Simulation summary

compound  system  method  remark  result
H-terminated Si(111) with 5.2 H per nm² replaced by Cl  one impact of a neutral 50 eV Ar atom, normally incident, aimed 1.16 Å from Cl at height 2.0 Å and 1.16 Å from Si at depth 0.1 Å, substrate temperature 0 K, depths relative to the highest substrate atom, negative above it  r²SCAN molecular dynamics  the slab is thin for this impact; one trajectory, not a mean  projectile depth after 23.3 fs -2.30 angstrom; projectile depth after 28.7 fs -1.75 angstrom; projectile depth after 77.5 fs -0.02 angstrom; projectile depth after 195.4 fs -1.33 angstrom; projectile depth after 332.3 fs -4.72 angstrom; projectile depth after 443.6 fs -7.97 angstrom
chlorinated monoclinic HfO2(-111) (2.3 terminal Cl nm⁻², 6.9 bridging Cl nm⁻²)  one impact of a neutral 50 eV Ar atom, incident along the surface normal, impact point 0.1 Å from the centre of the widest gap among the topmost atoms, path 0.14 Å from O at 0.6 Å below the top and 1.89 Å from Hf at 0.1 Å below the top, substrate at 0 K, snapshot at maximum force on the projectile  r²SCAN molecular dynamics  the slab is thin for this impact; one trajectory, not a mean  projectile depth coordinate measured from the host's highest atom (positive into the solid) -0.55 angstrom
reconstructed variant of F-bearing amorphous SiO2  one impact of a neutral 50 eV Ar atom, polar angle 30° from the surface normal, flight line 1.24 Å from O 2.6 Å down from the top and 1.90 Å from Si 4.0 Å down from the top, slab temperature 0 K, taken at the force maximum on the projectile  r²SCAN molecular dynamics  the slab is thin for this impact; one trajectory, not a mean; a learned potential made the glass  projectile depth coordinate measured from the host's highest atom (positive into the solid) 2.09 angstrom
Cl:Si0.5Ge0.5(100)-2×1 with one terminal Cl on each of the two atoms of every dimer  one impact of a neutral 25 eV Xe atom, along the normal, straight-in line passing 0.53 Å from Cl (z = +2.0 Å) and 1.22 Å from Ge (z = 0), z from the top, slab at 0 K, when the projectile feels its largest force  r²SCAN molecular dynamics  the slab is thin for this impact; one trajectory, not a mean  projectile depth coordinate measured from the host's highest atom (positive into the solid) -3.51 angstrom